DFT results

crystal; symmetry; case; method; remark; result
SrCaN12; F222; -; HSE06; -; heat of formation -0.07 eV atom⁻¹
BaAg3Ge; I4mm; -; HSE06; -; lowest ω_opt(Γ) (< 0 if imaginary) 10.10 cm⁻¹
Cs2NaCdF6; Fm-3m; +3.6% biaxial strain in the (001) plane, other dimensions held; r²SCAN; without LO-TO splitting; highest-frequency Γ mode without LO–TO splitting 381 cm⁻¹
BaSr2S3; Immm; -; PBEsol; -; "lowest ω_opt(Γ) (< 0 if imaginary) 85.88 cm⁻¹; mean electronic dielectric constant ε_∞ 4.912; direction-averaged n(0) 2.216"
SrSc2TiO6; P-3m1; keeping the SrSc2HfO6 lattice; mTASK; -; calculated E_g (direct) 2.875 eV
CeCo2P2; I4/mmm; -; SevenNet-0 (machine-learned potential); without LO-TO splitting; highest-frequency Γ mode without LO–TO splitting 350 cm⁻¹
V2Ru3Zn; P4/mmm; uniaxial strain ε = -2.4% along [001]; BEEF-vdW; -; calculated energy gap 0.00 eV
Cd3Zn2Se3STe; Cm; uniaxial strain ε = +2% along [010]; PBEsol; without LO-TO splitting; highest-frequency Γ mode without LO–TO splitting 298 cm⁻¹